r2SCAN on r2SCAN+rVV10 geometries run on a free-standing (100) film of 5 cation layers cut from non-polar orthorhombic (Pbcn) HfO2, indexed on a 4.9 × 5.7 × 5.2 Å cell, bare (remark: not checked against measurements; it may have no barrier to the lower form; only metastable) finished: surface energy (mean of both faces) = 2.12 J/m², energy relative to the bulk monoclinic (P21/c) phase = 877.3 meV per cation, magnitude of the difference between its faces' vacuum levels = 0.00 eV
r2SCAN on r2SCAN+rVV10 geometries run on bare GaN(10-10), O atom (in O4Ru; bonded to Ru, and to N of the surface) of reacted RuO4 (split into O3Ru (on Ga and N) and O (on Ga)), coverage 1.01 per nm² (remark: other products may be lower) finished: Bader charge of O (ground state) = -0.58 e
DD-r2SCAN + one-dimensional multiphonon theory with HSE06 coupling run on rutile SnO2 (P42/mnm), Rh_Sn, net magnetization 1 μB (q = 0), 0 μB (q = -1) (remark: other routes probably dominate; such values missed their lab check badly, and real capture can be far faster) finished: direct multiphonon capture cross-section at 300 K (electron capture at charge 0) = 6.3e-20 cm², direct multiphonon capture cross-section at 300 K (hole capture at charge -1) = 2.1e-22 cm²
r2SCAN+rVV10//rev-vdW-DF2 run on the reaction Si2H6* → SiH3SiH2* + H* on Mo(321) precovered with 6.3 I per nm², 1.11 nm² cell (remark: the same calculation in rev-vdW-DF2 missed its lab check on clean surfaces' barriers; the layer rearranges into a higher form than its reference, and a lower one may exist; an adsorbate has partly split; the saddle is mainly another motion than the bond's breaking) finished: reverse activation barrier from the separately adsorbed products = 1.12 eV
HSE run on an O vacancy with added N near the interface of amorphous La2O3 on amorphous SiO2, 1.8 Å into the amorphous La2O3 from interface 1 (remark: one site in one model; a metastable level; the passivant doesn't stay bonded at the defect; includes a wider rearrangement of the stack; an unsure charge correction; its depth differs with its charge; this method missed its lab check) finished: transition level above valence band of amorphous La2O3 (+4/+3) = 2.53 eV
RPBE on rescaled r2SCAN geometries run on WN (Pm-3m), Cl_i, kick-out configuration with Cl on the N site, in equilibrium with 1 bar Cl2, provided no compound precipitates (remark: not checked against measurements; the lowest interstitial has a host atom off its site, which may take a high barrier to reach; in the undisturbed crystal it would dissolve less, bind to vacancies much more strongly and perhaps move faster) finished: log10 of the solubility in Cl atoms per host atom (100 °C) = -53.5, log10 of the solubility in Cl atoms per host atom (400 °C) = -31.5, log10 of the solubility in Cl atoms per host atom (800 °C) = -21.3
HSE run on oxygen interstitial close to the amorphous HfO2/amorphous InGaZn4O7 interface, in amorphous HfO2, 2.4 Å away from interface 1, relaxed coordination 3 × Hf + 1 × O in charge state +2 and 4 × Hf in charge state -2 (remark: one site in one model; the defect moves or rebonds away from this site) finished: net spin moment (charge state +2) = 0.00 μB, length of the O atom's shortest bond, to O (charge state +2) = 1.443 Å, intrinsic atomic orbital (IAO) charge of the O atom (charge state +2) = -0.39 e
rev-vdW-DF2 with HSE06 band edges run on ordered Mg0.25Zn0.75Se (P-43m), P_i, ordered compound, μi set to the pure elements (remark: a lower state may be missing; not checked against measurements) finished: formation energy with Fermi level in mid gap = 2.79 eV, most stable charge with Fermi level in mid gap = 1 e
HSE06 on r2SCAN+rVV10 geometries run on Ti-alloyed polar Pca2₁ Hf0.25Zr0.75O2 with Ti on 3.12% of cation sites, zero stress, one Zr24Hf7TiO64 SQS supercell, best unconstrained minimum-energy path found for switching 32 f.u. (remark: not checked against measurements; its saddle is one of uniform reversal) finished: switching barrier = 41.1 meV per formula unit
r2SCAN+rVV10//rev-vdW-DF2 run on WOF4* → WF4* + O* on Cl-precovered, Si-terminated tetragonal WSi2(112) (6.4 Cl/nm²), cell cross-section 1.24 nm^2 (remark: the same calculation in rev-vdW-DF2 missed its lab check on clean surfaces' barriers; the layer has a lower arrangement that the search missed; the saddle has no imaginary mode on a rigid slab; the surface itself rearranges; may include a further rebuilding of the surface; it binds differently on the clean surface; the clean surface's value is doubtful) finished: energy of the transition state less that on the clean surface, both relative to the gas = 0.51 eV
rev-vdW-DF2 run on CH3O adsorbate on Rh(111) with a preadsorbed Me-amd density of 2.5 nm⁻², 1.57 nm² cell, Me-amd: N,N'-dimethylacetamidinate finished: shortest bond from adsorbate O to surface Rh = 2.12 Å, C-H bond length within the adsorbate = 1.11 Å, C-O bond length within the adsorbate = 1.42 Å
HSE06 on r2SCAN geometries run on amorphous In-Zn-O with In:Zn = 1:3, O atom (bonded to 1 In and 3 Zn; 3.27 Å from the defect) at interstitial H (charge +1; as a hydroxyl; nearest metals Zn at 2.3 Å, Zn at 2.4 Å, In at 2.7 Å, Zn at 2.9 Å and Zn at 3.2 Å) (remark: such values missed their lab check; a learned potential made the glass; includes a lasting rearrangement of the glass) finished: quadrupole coupling C_Q of ¹⁷O = -3.08 MHz
r2SCAN with a full core hole run on amorphous In-Zn-O with In:Zn = 1:5, O atom (neighbours Zn at 1.94 Å (which has 4 O), Zn at 1.95 Å (4 O), Zn at 2.09 Å (5 O), In at 2.15 Å (5 O)), pristine structure from quench run 4, 1 eV line broadening, absolute energy scale set by the measured peak of ZnO (remark: not checked against measurements; a learned potential made the glass) finished: peak cross-section of the O K-edge absorption (1st of 2 peaks) = 0.81 Mb, peak cross-section of the O K-edge absorption (2nd of 2 peaks) = 0.90 Mb
r2SCAN-D4/SMD//B3LYP-D4 run on the aqueous cleavage of the Si-H bond of SiH3-H by water (helped by NH3), 3 further explicit waters, etchant at 1 mol/L, an alternative to the lowest path found, associative path (remark: this method missed its lab check) finished: Gibbs energy barrier at 25 °C (largest rise from the reactants or any minimum reached first) = 75.0 kJ/mol
PBEsol on r2SCAN+rVV10 geometries run on free-standing (101)-oriented anatase TiO2 film (I41/amd, 6 cation layers thick), unpassivated slab, 2×1 in-plane supercell, 2 Gd in place of Ti and 1 missing O per 39 Å², dopants in the second cation plane (remark: the same calculation in r2SCAN+rVV10 missed its lab check) finished: segregation energy from the film's middle (negative if favorable) = -0.181 eV per Gd
ωB97M-V//r2SCAN+rVV10 run on CdF2(111), reaction Cd* + 2 F* + SiI4(g) → Cd vacancy + CdFI(g) + SiFI3(g) at a top Cd atom (originally bonded to 7 F), 1.50 nm² cell (remark: r2SCAN+rVV10 missed its lab check on which materials etch) finished: overall reaction energy per atom removed = 2.83 eV
LAK on r2SCAN geometries run on amorphous In-Ga-O with In:Ga = 1:1, O atom (bonded to 3 Ga; 2.76 Å from the defect) at interstitial H (charge -1; as H on metal; nearest metals In at 1.8 Å, In at 2.1 Å, In at 3.1 Å, Ga at 3.3 Å and Ga at 3.3 Å) (remark: such values missed their lab check; a learned potential made the glass; usually not the lowest form at this charge; includes a lasting rearrangement of the glass) finished: quadrupole coupling C_Q of ¹⁷O = 5.63 MHz
rev-vdW-DF2 run on Si-terminated TaSi2(10-12) with subsurface interstitial F, 10 F adatoms per cell (9.8 nm⁻²), the most weakly bound one moved to its preferred subsurface site no deeper than 2.15 Å while the rest remain adsorbed (remark: the layer reconstructs the surface, and other reconstructions may be lower; metastable, as a structure with a displaced host atom lies over 1 eV lower) finished: height of F above the clean surface's top atoms = -2.07 Å, distance from F to the nearest Si = 1.82 Å, distance from F to the nearest Ta = 2.21 Å, distance from F to the nearest other F of the layer = 4.35 Å, Bader charge of F = -0.92 e
PBEsol + Kubo-Greenwood run on Ta (Im-3m), germanium atoms randomly occupying tantalum lattice sites, defect-to-lattice-site ratio 6.0:100, frozen ions, orientationally averaged finished: residual resistivity = 34.2 μΩ cm, residual resistivity per defect concentration = 5.7 μΩ cm per % of sites
r2SCAN on r2SCAN+rVV10 geometries run on La2O3(0001) (hexagonal, hydroxylated, 10.0 OH/nm²), O atom (in C6H17N2OZr; bonded to H and Zr, and to La of the surface; accepting an H bond from O) of the adsorbed product of the step O-Zr(NEtMe)3* + H2O → O-Zr(NEtMe)2(OH)* + HNEtMe (earlier: Zr(NEtMe)4 binds at O-H and loses NEtMe as HNEtMe), surface concentration Γ = 0.83 nm⁻² (remark: one of several forms of this termination; the surface is metastable, as it has a lower form; the product may have lower forms) finished: Bader charge of O (ground state) = -1.33 e
r²SCAN run on NiSi2 (Fm-3m), vacancy-assisted gallium migration, substitutional on the Si site, paired with V_Si finished: Bader charge of Ga (at the transition state) = 0.48 e, magnetic moment of Ga (at the transition state) = 0 μB, relaxation volume (at the transition state) = -4.9 Å³, shortest Ga-Ni distance (at the transition state) = 2.38 Å, shortest Ga-Si distance (at the transition state) = 2.66 Å
HSE06 (partly with r2SCAN force constants) + T-matrix run on Si, S_Si, charge state +1, 1 unpaired electron (remark: not checked against measurements; leaves out scattering by the defect's spin or reorientation; from a small supercell, whose images affect the defect strongly) finished: lowest resonant phonon-scattering frequency (sharp or broad, from the scattering phase shifts) = 2.6 THz
PBEsol on HSE06 geometries run on low quartz (SiO2), Hf_Si–P_Si complex, charge 0, spin 1/2, about C1 symmetry, nucleus: O with 1 Si at 1.63 Å, 1 P at 1.73 Å and 1 Hf at 2.82 Å, 1.73 Å from the atom with the most spin (remark: this charge is never the stable one) finished: isotropic ¹⁷O hyperfine coupling a = -152 MHz, axial ¹⁷O hyperfine coupling b (A∥ = a + 2b) = -26.5 MHz, quadrupole coupling eQVzz/h of ¹⁷O = -5.66 MHz, net spin on the atom (in its Voronoi cell) = 0.173 electrons
HSE run on ordered In0.25Al0.75P (P-43m), Sb_P, ordered alloy finished: distance from the Sb atom to its nearest neighbour, Al (charge +1) = 2.61 Å, displacement of the Sb atom from the lattice site (charge +1) = 0.10 Å, distance from the Sb atom to its nearest neighbour, Al (charge 0) = 2.58 Å, displacement of the Sb atom from the lattice site (charge 0) = 0.01 Å
r2SCAN+rVV10 run on fluorinated In2O3(111) surface of the bixbyite phase at a F coverage of 3.4 nm⁻², ligand transfer F* + AlCl(CH3)2 → CH3* + AlFCl(CH3), which hands CH3 to a top In atom (originally bonded to 3 O and 3 F), 1.78 nm^2 surface supercell (remark: this method missed its lab check on barriers; a higher saddle may lie on the way; the barrier may be largely the molecule's release from another site; the reagent may bind far more strongly at the surface's O) finished: activation barrier (from the adsorbed state) = 1.75 eV, overall barrier (largest rise from any state to a later one, desorption included) = 3.07 eV
rev-vdW-DF2 run on TaBr/Al-terminated Al3Ta(110) with an Ta precoverage of 17.9 nm⁻², cell cross-section 1.4 nm^2 (remark: this method missed its lab check on clean surfaces) finished: formation energy (against Ta(s), HBr(g) and H2(g)) = -2.54 eV, change in adsorption energy from the clean surface (positive if weaker) = -2.31 eV
LAK on r2SCAN geometries run on amorphous In-Zn-O with In:Zn = 1:2, Zn atom (bonded to 4 O; 3.19 Å from the defect) at an O vacancy (charge +2; the missing O was bonded to 2 In and 1 Zn; nearest metals In at 2.1 Å, Zn at 2.2 Å, In at 2.3 Å, Zn at 2.6 Å and Zn at 3.2 Å) (remark: such values missed their lab check; a learned potential made the glass) finished: quadrupole coupling C_Q of ⁶⁷Zn = -21.7 MHz
r2SCAN+rVV10 + transition-state theory with a kT/h prefactor run on threefold As with two Ga and one As neighbour, carrying a dangling bond, near the interface of Al2O3 on As-terminated GaAs(001), 1.2 Å into the GaAs from interface 1, the upper As-terminated (001) face of GaAs against Al2O3, total charge 0, reaction: among the atoms of As• + HCl, a step that breaks Cl-H and forms As-H (remark: one path at one site in one model; a more direct path may be much lower; not checked against measurements) finished: log10 of the zero-point-corrected reverse rate per second (at 125 °C) = -9.4, log10 of the zero-point-corrected reverse rate per second (at 400 °C) = -0.1
LAK on r2SCAN geometries run on amorphous 10:1:1 indium-gallium-zinc oxide, O atom (bonded to 3 In at 2.07 to 2.12 Å) (the lower in coupling of 2 such), pristine, quenched model 6 (remark: such values missed their lab check; a learned potential made the glass; the sign means little, as η is near 1) finished: quadrupole coupling C_Q of ¹⁷O = -4.67 MHz
r2SCAN on HSE06 geometries run on 3C-SiC (F-43m), Rh_Si, 3C polytype, charge -1, spin 1, about Cs symmetry, nucleus: C with 3 Si at 1.84 to 1.87 Å and 1 Rh at 2.02 Å, 2.02 Å from the atom with the most spin, the higher in isotropic coupling's size of 2 such (remark: the ground state is unsure; in a test radical the isotropic part was over 25% off the all-electron value) finished: isotropic ¹³C hyperfine coupling a = 4.91 MHz, axial ¹³C hyperfine coupling b (A∥ = a + 2b) = 4.78 MHz
DFT-LDA run on an antiparallel bilayer of MgBr2 on HfSe2 in AbC AcB stacking, sites lettered from the bottom, anions in capitals, strained to a common lattice (remark: not checked against measurements) finished: valence band maximum relative to the vacuum above = -5.494 eV, conduction band minimum relative to the vacuum above = -5.094 eV
r²SCAN run on wurtzite GaN with Zn on 12.5% of the cation sites and Sn on 12.5% of the cation sites, stress-free, one quasi-random Ga36Zn6Sn6N48 cell, uniform polarization reversal through the layered hexagonal structure (remark: the same calculation in r2SCAN+rVV10 missed its lab check; real films switch at far lower fields) finished: intrinsic coercive field from the path's steepest slope (forward) = 31.8 MV/cm, intrinsic coercive field from the path's steepest slope (backward) = 31.6 MV/cm